Calculated properties

amorphous SiO2 with 4.1 OH/nm², tris(dimethylamino)silane adsorbed on a full inhibitor layer of (dimethylamino)trimethylsilane (bound by SiMe3(NMe2) + H* → SiC3H9* + C2H7N; 2.8 per nm²), less one molecule per cell,, 1.45 nm² cell, gas at 10 Pa / transition-state theory on rev-vdW-DF2//r²SCAN+rVV10 (remark: not checked against measurements; one patch of a glass that a learned potential made; the slab has a lower form; with estimated vibrations) / log10 of the equilibrium fractional coverage by the intact molecule at 250 °C, ignoring reactions -9.1
amorphous Ta2O5 with 4.7 OH per nm², H2O adsorbed on a full inhibitor layer of butanethiol (bound by BuSH + OH* → C4H9S* + H2O; 3.1 per nm²), 1.27 nm² cell, gas at 10 Pa / transition-state theory on optB88-vdW//r²SCAN+rVV10 (remark: r2SCAN+rVV10 missed its lab check on layers' densities and losses; one patch of a glass that a learned potential made; the slab has a lower form) / log10 of the equilibrium fractional coverage by the intact molecule at 250 °C, ignoring reactions -4.8
clean (0001) facet of Ru, HfI4 adsorbed on a full inhibitor layer of acetylacetone (enol) (bound by Hacac → C5H7O2* + ½ H2; 2.5 per nm²), 1.57 nm² cell, gas at 10 Pa / transition-state theory on rev-vdW-DF2//r²SCAN+rVV10 (remark: not checked against measurements; with estimated vibrations) / log10 of the equilibrium fractional coverage by the intact molecule at 250 °C, ignoring reactions -8.6
amorphous Si3N4 with 4.3×10¹⁴ cm⁻² NH2 and 4.3×10¹⁴ cm⁻² NH, tetrakis(dimethylamido)titanium adsorbed, 1.16 nm² cell, gas at 10 Pa / transition-state theory on optB88-vdW//r²SCAN+rVV10 (remark: not checked against measurements; one patch of a glass that a learned potential made; the slab has a lower form) / log10 of the equilibrium fractional coverage by the intact molecule at 250 °C, ignoring reactions -4.3